DFT results

ZrTiSnS6, two-dimensional crystal, at the lattice parameters of ZrTiSnSe6 by r2SCAN+rVV10 → E_vac − E_VBM 7.0 eV
GeC (germanium carbide), two-dimensional crystal, uniaxial strain ε_xx = -0.8%, x ∥ shortest lattice vector by PBEsol → E_vac − E_VBM 4.9 eV
Sb6STe8, two-dimensional crystal by PBE → E_vac − E_VBM 4.9 eV
Ga2SeS, two-dimensional crystal, biaxially strained in plane by -2% by HSE03 (remark: doubtful) → E_vac − E_VBM 6.4 eV
Sb2Te3, sheet, +4% uniaxial strain in its plane, at right angles to a shortest lattice vector by PBE → E_vac − E_VBM 4.7 eV
GeYSbTe4, two-dimensional crystal by LDA (remark: doubtful) → E_vac − E_VBM 5.3 eV
GaSBr, two-dimensional crystal, biaxially strained in plane by +1% by PBEsol → E_vac − E_VBM 6.4 eV
CdPb5O6, sheet, +1% uniaxial strain in its plane, at right angles to a shortest lattice vector by HSE06@PBE (remark: doubtful) → E_vac − E_VBM 5.4 eV
GeSb2SeTe3, sheet by RPBE (remark: doubtful) → E_vac − E_VBM 4.8 eV
PbMnCl2I2, two-dimensional crystal, biaxially strained in plane by +2.4% by revPBE → E_vac − E_VBM 5.8 eV
SnS (tin monosulfide), two-dimensional crystal by HSE06 → E_vac − E_VBM 5.0 eV
PbSnNF, sheet by PBE (remark: doubtful) → E_vac − E_VBM 5.0 eV
Sn2PtSSe5, two-dimensional crystal by PBE0@PBE (remark: doubtful) → E_vac − E_VBM 6.6 eV
GeS, sheet by revPBE → E_vac − E_VBM 4.4 eV
InGaSe2, two-dimensional crystal, at the lattice parameters of InGaS2 by r²SCAN (remark: doubtful) → E_vac − E_VBM 5.7 eV
GeSSe, two-dimensional crystal, at the lattice parameters of PtSSe by LDA (remark: doubtful) → E_vac − E_VBM 6.5 eV
MgI2, sheet, +1.6% uniaxial strain in its plane, at right angles to a shortest lattice vector by PBE+D3(BJ) → E_vac − E_VBM 6.4 eV
WSSe, two-dimensional crystal, ε_yy = +3%, other strain components zero, y in-plane and ⊥ shortest lattice vector by PBEsol → E_vac − E_VBM 5.4 eV
Sn3SSe5, two-dimensional crystal, biaxially strained in plane by +1% by RPBE (remark: doubtful) → E_vac − E_VBM 6.0 eV
ZrSnSe4, two-dimensional crystal, biaxially strained in plane by -1.5% by HSE06 → E_vac − E_VBM 6.3 eV
CdCl2 (cadmium chloride), two-dimensional crystal, biaxially strained in plane by +0.8% by PBEsol → E_vac − E_VBM 7.9 eV
BiSbS3, two-dimensional crystal by HSE06@PBE → E_vac − E_VBM 6.3 eV
PtSSe, sheet by HSE03 (remark: doubtful) → E_vac − E_VBM 6.9 eV
GeBi2Se2Te2, two-dimensional crystal by PBE+rVV10L (remark: doubtful) → E_vac − E_VBM 5.7 eV